Simulation summary

r2SCAN+rVV10 run on BaAg₂S₂ (P3̄m1) finished: magnetization M = 0.00 μB per atom